When the neutral point defect Hᵢ in N1 Zr2 in P3̄m1, trigonal (27-atom host supercell) is calculated with r2SCAN+SOC, the density of states within about 0.4 eV of the Fermi level is 0.662 states/eV per atom. We ran r2SCAN on the (100) surface plane of Bi1 Mg1 Rb1 in P4/nmm, tetragonal (4.9 Å thin film) and found that its electron affinity is 1.74 eV. We ran r2SCAN on a (010) film of Pd5Ag (about 12 Å thick) and found that its density of states within about 0.2 eV of the Fermi level is 1.339 states/eV per atom. We ran SOGGA on tin sesquioxide in R3̄, rhombohedral and found that its calculated band gap is 2.38 eV. We ran PBEsol on the neutral point defect V_{Rh} in Rh1 Sc2 Zn1 in Fm3̄m, cubic (32-atom host supercell) and found that its density of states within about 0.4 eV of the Fermi level is 0.669 states/eV per atom. We ran rVV10 on Pt1 S1 Se1 in R3̄m, rhombohedral (remark: doubtful: the average over energy may be far from the value at the Fermi level itself, and can even change the other way) and found that its density of states within about 0.4 eV of the Fermi level is 0.168 states/eV per atom. We ran r2SCAN+D3(BJ)-ATM on the neutral point defect V_{Cu} in Cu1 H6 Ir1 K2 in P3̄m1, trigonal (60-atom host supercell) and found that its net spin moment of the cell is 1 μB and its largest spin moment on one atom is 0.288 μB. We ran HISS+SOC on the (010) surface plane of Hg1 S2 Te3 Zn4 in Cm, monoclinic (8.3 Å thin film) and found that its calculated band gap is 2.69 eV. When the (100) surface plane of barium zinc oxysulfide in Pca2₁, orthorhombic (6.2 Å thin film) is calculated with vdW-DF3-opt1, the ionization potential is 4.37 eV. We ran r2SCAN+rVV10 on the neutral point defect Nᵢ in Al5 Co1 Ni1 Ru3 in P4mm, tetragonal (relative to the pure elements, supercell of 40 atoms) and found that its formation energy is 0.89 eV. When the neutral point defect V_{Y} (next to 2 As, 1 Bi and 3 Sb) in As2 Bi1 Sb3 Y6 in P1̄, triclinic (36-atom host supercell) is calculated with HSE06, the density of states within about 0.4 eV of the Fermi level is 0.231 states/eV per atom. When the (101̄0) surface plane of N2 O1 Ti6 in P3̄1m, trigonal (17.8 Å thin film) is calculated with HISS (remark: doubtful: it includes the strain energy of another functional's geometry), the surface energy is 2.95 J/m². When the (001) surface of FeZn2 in I41/amd (21.8 Å film) is calculated with PBEsol, the surface energy is 1.99 J/m². We ran GAM on the neutral point defect V_{Rb} (4-fold site) in Ni1 O2 Rb3 in P4₁2₁2, tetragonal (relative to the pure elements, supercell of 24 atoms) (remark: doubtful: it includes the strain energy of another functional's geometry) and found that its formation energy is -0.19 eV. We ran WC on the (010) surface plane of wolframite-type gallium niobate (11.1 Å thin film) and found that its ionization potential is 7.35 eV. When Ge8 S1 Se1 Sn4 Te10 in Cm, monoclinic is calculated with SOGGA (remark: doubtful: it includes the strain energy of another functional's geometry), the formation energy is -0.18 eV per atom.